DFT results

a-InGaZnO₄ (cooling rate 270 K/ps), Zn atom (with a share of the trapped electrons; neighbours O at 2.02, 2.05 and 2.08 Å; nearest metal Ga at 2.53 Å; 1.82 Å from the defect) at an O vacancy (charge 0; the missing O was bonded to 1 In, 1 Ga and 2 Zn; nearest metals Ga at 1.5 Å, Zn at 1.8 Å, In at 2.3 Å, Zn at 2.6 Å and Ga at 3.4 Å); LAK on r2SCAN geometries (remark: such values missed their lab check; a learned potential made the glass; the structure isn't a minimum in HSE06; includes a lasting rearrangement of the glass; the sign means little, as η is near 1); C_Q (e²qQ/h) of ⁶⁷Zn -12.8 MHz; quadrupolar asymmetry 0.92